* Rb2TeSeS (space group #9): r2SCAN, static, by perturbation theory powder-averaged static d 257.73 pm/V, largest static d for like polarisations 569.28 pm/V